With HSE06 + spin-orbit coupling, we obtain for electrons as charge carriers in BaSr2AlO4F [I4/mcm, No. 140] a maximum power factor per unit relaxation time (PF/τ) for Seebeck magnitudes ≥ 100 μV/K at 300 K of 10 ×10¹⁰ W/(m K² s).
With r2SCAN + spin-orbit coupling, we obtain for electrons as charge carriers in BaP2 [P21/c, No. 14] (remark: The undoped crystal's own electrons and holes change the coefficient by 10 μV/K or more up to 10¹⁹ per cm³ at 900 K, and the second set's often at heavier doping and lower temperature too. Those values hang on the gap, and on giving electrons and holes the same relaxation time. r2SCAN usually makes a gap too narrow. HSE06 gives these bands a gap of 1.12 eV) a maximum power factor per unit relaxation time (PF/τ) for Seebeck magnitudes ≥ 100 μV/K at 300 K of 3.5 ×10¹⁰ W/(m K² s) and a maximum power factor per unit relaxation time (PF/τ) for Seebeck magnitudes ≥ 100 μV/K at 600 K of 11 ×10¹⁰ W/(m K² s).
Calculations on valence-band holes in Rb2U3O8(TeO3)2 [P-1, No. 2] with HSE06 + spin-orbit coupling yield a peak relaxation-time-normalized power factor at 300 K of 5.4 ×10¹⁰ W/(m K² s), a peak relaxation-time-normalized power factor at 600 K of 6.8 ×10¹⁰ W/(m K² s) and a peak relaxation-time-normalized power factor at 900 K of 6.2 ×10¹⁰ W/(m K² s).
With HSE06 + spin-orbit coupling, we obtain for holes in MgB7 [Imma] a peak relaxation-time-normalized power factor at 300 K of 20 ×10¹⁰ W/(m K² s), a peak relaxation-time-normalized power factor at 600 K of 37 ×10¹⁰ W/(m K² s) and a peak relaxation-time-normalized power factor at 900 K of 51 ×10¹⁰ W/(m K² s).